Within GFN1-xTB (tight binding), rock-salt gallium arsenide is found to have an incompressibility of 70 GPa. Experimentally, GaAs (cubic, F-43m) has a bulk modulus of 75 GPa.

Within MACE-MPA-0 (machine-learned potential), MnFeNi [P3m1, trigonal] is found to have an incompressibility of 129 GPa.